First-principles data

compound, symmetry, functional, net magnetic moment μ [Bohr magnetons per atom]
titanium iron silicide Ti3Fe9Si4, "Cmmm, orthorhombic", r²SCAN, 0.25
AgBrHgS, "P212121, orthorhombic", r2SCAN+rVV10, 0.00
C2HgNa2O6, "R-3, rhombohedral", HSE, 0.00
spinel GeMg2O4, -, GGA-PBE, 0.00